At the r2SCAN level, the (001) surface of ScCuGe2 (P4/nmm) shows a r2SCAN energy change on adsorption of NH<sub>3</sub> without dissociation of -1.02 eV. According to r2SCAN, Th<sub>2</sub>N<sub>2</sub>BrCl (P4mm, #99) has a computed energy band gap of 2.91 eV. At the HSE06, with the vacuum from r²SCAN+rVV10 level, Hg<sub>2</sub>GeS<sub>4</sub> (001) (I-4, #82) shows a HSE06 ionization potential of 6.47 eV and a hybrid-functional (HSE06) electron affinity at the most stable facet of 4.46 eV. According to r²SCAN, beryllium-doped GaAs with a dopant concentration of 10^19.3 cm⁻³, annealed at 475 °C after growth at 1000 °C, an anion share of 0.5 and a hydrogen partial pressure of 10^−1 bar has a log₁₀ of the hole density in cm⁻³ of 19.30, a log₁₀(compensating charge density/cm⁻³) of 14, a log₁₀ solid solubility (cm⁻³) of 20.77 and a dopant supersaturation of -0.866 eV. At the r2SCAN level, LuFeB<sub>4</sub> (Pbam, #55) shows an E<sub>f</sub> of -0.62 eV/atom. According to r2SCAN, Nb<sub>3</sub>Sb<sub>4</sub>Te<sub>3</sub> (111) (Im-3m, #229) has an E<sub>vac</sub> − E<sub>F</sub> of 4.57 eV. At the HSE06 level, LiAg<sub>2</sub>PO<sub>4</sub> (I-4, #82) shows a computed energy band gap of 2.79 eV. According to HSE (33% exact exchange) defect energies in mass action, SnSe, doped with 10^19.45 cm⁻³ Na, grown at 200 °C with anion share 1 has a log₁₀ of the hole density in cm⁻³ of 19.45, a log₁₀(compensating charge density/cm⁻³) of 15.37, a log₁₀ solid solubility (cm⁻³) of 18.07 and a dopant supersaturation of 0.272 eV.